{"compound": "SrHgI2", "space_group": "R-3m", "method": "r²SCAN", "r2SCAN gap without the coupling [eV]": 3.51}
{"compound": "RbFrSb3", "space_group": "Fmmm, #69", "method": "r²SCAN", "r2SCAN gap without the coupling [eV]": 0.26}
{"compound": "LaBi2TaO7", "space_group": "Imma", "method": "r²SCAN", "r2SCAN gap without the coupling [eV]": 2.17}
{"compound": "Ta2SnSrO7", "space_group": "I-4m2, #119", "method": "r²SCAN", "r2SCAN gap without the coupling [eV]": 0.76}
{"compound": "CsHg2AlS4", "space_group": "I222", "method": "r²SCAN", "r2SCAN gap without the coupling [eV]": 2.11}
{"compound": "C11H8O3", "space_group": "P-1, #2", "method": "r²SCAN", "r2SCAN gap without the coupling [eV]": 2.79}
{"compound": "ZnInPS", "space_group": "R3m", "method": "r²SCAN", "r2SCAN gap without the coupling [eV]": 1.24}
{"compound": "LaTaO4", "space_group": "Pbca", "method": "r²SCAN", "r2SCAN gap without the coupling [eV]": 3.24}
{"compound": "Na2Cs2B10O17", "space_group": "C2/c, #15", "method": "r²SCAN", "r2SCAN gap without the coupling [eV]": 5.39}
{"compound": "Na2ThP2O8", "space_group": "C2/c, #15", "method": "r²SCAN", "r2SCAN gap without the coupling [eV]": 5.62}
{"compound": "C14H18Cl2N2O2Pd", "space_group": "P21/c, #14", "method": "r²SCAN", "r2SCAN gap without the coupling [eV]": 2.25}
{"compound": "C6H14N2", "space_group": "P21/c, #14", "method": "r²SCAN", "r2SCAN gap without the coupling [eV]": 4.94}
{"compound": "ZrSr3F10", "space_group": "Cmcm, #63", "method": "r²SCAN", "r2SCAN gap without the coupling [eV]": 6.65}
{"compound": "YbK2P4O12", "space_group": "I-4, #82", "method": "r²SCAN", "r2SCAN gap without the coupling [eV]": 0.14}
{"compound": "Tl2NaKCl8", "space_group": "I-4, #82", "method": "r²SCAN", "r2SCAN gap without the coupling [eV]": 2.58}
{"compound": "NpAuBi2O8", "space_group": "P-1, #2", "method": "r²SCAN", "r2SCAN gap without the coupling [eV]": 0.80}
{"compound": "C19H13N", "space_group": "P-1, #2", "method": "r²SCAN", "r2SCAN gap without the coupling [eV]": 2.63}
{"compound": "NaFrTe", "space_group": "P4/nmm, #129", "method": "r²SCAN", "r2SCAN gap without the coupling [eV]": 2.27}
{"compound": "In2GeTe6", "space_group": "C2/c, #15", "method": "r²SCAN", "r2SCAN gap without the coupling [eV]": 0.91}
{"compound": "Ca2BaGeBr8", "space_group": "P2/m, #10", "method": "r²SCAN", "r2SCAN gap without the coupling [eV]": 3.42}
{"compound": "Co4ZnMgS8", "space_group": "F-43m, #216", "method": "r²SCAN", "r2SCAN gap without the coupling [eV]": 1.08}
{"compound": "C11H4F3NS", "space_group": "P-1", "method": "r²SCAN", "r2SCAN gap without the coupling [eV]": 3.50}
{"compound": "CaK3HP2O8", "space_group": "C2/m, #12", "method": "r²SCAN", "r2SCAN gap without the coupling [eV]": 5.85}
{"compound": "ZnMgRb2P2", "space_group": "Ibam, #72", "method": "r²SCAN", "r2SCAN gap without the coupling [eV]": 1.41}